{"formula": "the aqueous cleavage of the Si-N bond of Si(OSiH3)2(NH2)-NHSiH3 (a cluster model of silicon oxynitride) by OH⁻", "case": "3 further explicit waters, etchant at 1 mol/L, associative path", "xc": "ωB97M-V/C-PCM//B3LYP-D4", "remark": "this method missed its lab check", "Gibbs free energy of the product complex relative to the separated reactants at 25 °C [kJ mol⁻¹]": -15.9}
{"formula": "c-elemental silicon", "case": "W_i diffusion, path: the lowest for long-range travel, charge 0", "xc": "DFT (r2SCAN)", "remark": "a change of spin could lower the barrier; this method missed its lab check", "migration barrier at a hydrostatic volumetric strain of -1.5% [eV]": 2.435, "migration barrier at a hydrostatic volumetric strain of +1.5% [eV]": 2.141, "Em at -2% biaxial (001) in-plane strain, most favourable orientation [eV]": 2.444, "Em at +2% biaxial (001) in-plane strain, most favourable orientation [eV]": 1.979, "lowest migration barrier over all orientations with uniaxial stress along [110] giving -1% strain [eV]": 2.302, "lowest migration barrier over all orientations with uniaxial stress along [110] giving +1% strain [eV]": 2.200}
{"formula": "aqueous [Sn(C3H2O4)(OH)2(H2O)2]", "case": "octahedral, singlet, ligand bound by 2 carboxyl O; ligand, in any protonation state: malonate", "xc": "B3LYP-D4/C-PCM with 12 explicit outer waters", "mean length of the Sn–O bonds to the ligand's carboxyl donors [Å]": 2.097, "average Sn–OH bond length [Å]": 2.018, "average tin–water bond length [Å]": 2.137, "number of H-bonds donated to outer-shell waters": 5, "number of HOH···solute hydrogen bonds from the outer waters": 4}
{"formula": "tetragonal (P4mm) BaTiO3(001) sandwiched between RuO2-terminated SrRuO3(001) electrodes under short-circuit conditions", "case": "21 cation planes thick, ending in BaO, cubic perovskite SrRuO3 strained to fit the film, abrupt single-domain model", "xc": "PBEsol with a finer k-mesh on r2SCAN+rVV10 geometries", "remark": "the same calculation in r2SCAN+rVV10 missed its lab check; sensitive to spin; a band edge is near the Fermi level in r2SCAN+rVV10, so carriers may spill into the film; includes any change in the interface's bonding", "electron barrier change ΔΦn upon polarization switching (away from the electrode minus toward it) [eV]": 0.76}